Simulation summary

| crystal | symmetry | theory | average Drude plasma frequency [eV] |
|---|---|---|---|
| LiSr2Sn3 | P6/mmm | r2SCAN+rVV10, from the Fermi surface | 2.59 |
| rhombohedral InHg | R-3m | r2SCAN+rVV10, from the Fermi surface | 9.27 |
| tetragonal TiHf<sub>2</sub>Sb | I-4 | r2SCAN, from the Fermi surface | 1.38 |
| monoclinic Hf<sub>3</sub>SrS<sub>6</sub> | C2/m | r2SCAN, from the Fermi surface | 3.53 |
| monoclinic AuPdK<sub>4</sub>H<sub>8</sub> | C2/m | r2SCAN+rVV10, from the Fermi surface | 1.78 |
| rhombohedral Au<sub>3</sub>Rh<sub>3</sub>Ac<sub>4</sub>Y<sub>5</sub> | R3 | r2SCAN, from the Fermi surface | 1.56 |
| Bi2Te3-type In<sub>2</sub>Te<sub>3</sub> | - | r2SCAN, from the Fermi surface | 2.79 |
| tetragonal PdKH<sub>2</sub> | P4/mmm | r2SCAN+rVV10, from the Fermi surface | 5.17 |
| orthorhombic Tl<sub>3</sub>Pt<sub>2</sub>Pd | Cmmm | r2SCAN+rVV10, from the Fermi surface | 5.39 |
| rhombohedral Pb<sub>8</sub>TlCs<sub>6</sub> | R-3 | r2SCAN, from the Fermi surface | 2.08 |
| rhombohedral Ni<sub>15</sub>Co<sub>5</sub>Ti<sub>3</sub>P<sub>6</sub> | R3m | r2SCAN, from the Fermi surface | 1.26 |
| Hf2CS MAX phase | P63/mmc | r2SCAN, from the Fermi surface | 3.41 |
| tetragonal HgBa<sub>2</sub> | I4/mmm | r2SCAN+rVV10, from the Fermi surface | 3.62 |
| tetragonal Cu<sub>3</sub>Fe | P4/mmm | r2SCAN, from the Fermi surface | 4.10 |
| orthorhombic La<sub>3</sub>GeN | Pnma | r2SCAN, from the Fermi surface | 1.84 |
| orthorhombic PtZr<sub>2</sub>N | Cmcm | r2SCAN, from the Fermi surface | 4.13 |
| tetragonal In<sub>2</sub>Sr<sub>4</sub>N | I4<sub>1</sub>/amd | r2SCAN+rVV10, from the Fermi surface | 2.06 |
| Ca2Hg2Te | R-3m | r2SCAN, from the Fermi surface | 3.13 |
| tetragonal Nb<sub>5</sub>TaTe<sub>4</sub> | P4mm | r2SCAN+rVV10, from the Fermi surface | 4.19 |
| orthorhombic YNaSi<sub>2</sub> | Amm2 | r2SCAN, from the Fermi surface | 1.91 |
| ZrMnAs | P-62m | r2SCAN, from the Fermi surface | 2.18 |
| ZrReSi | P-62m | PBE, from the Fermi surface | 2.15 |
| trigonal NbZrCAs | P-3m1 | r2SCAN, from the Fermi surface | 3.12 |
| orthorhombic CaLiGe<sub>2</sub> | Pnma | PBEsol, from the Fermi surface | 2.85 |